We ran HSE06 on a neutral Al interstitial in La5Ru3Al2 in I213 (40-atom cell, from the pure elements) (remark: doubtful: it includes the strain energy of another functional's geometry) and found that its ΔEf is 1.89 eV.